DFT results

Within r2SCAN+rVV10, Sr2CaGaO (P4/mmm, tetragonal) is found to have a mean Bader charge on strontium atoms of 1.29 e, a mean Bader charge on calcium atoms of 1.31 e, a mean Bader charge on gallium atoms of -2.32 e and a mean Bader charge on oxygen atoms of -1.56 e.